DFT results

- trigonal Al3SbAs2 (P3m1): GGA-PBE formation energy -0.34 eV per atom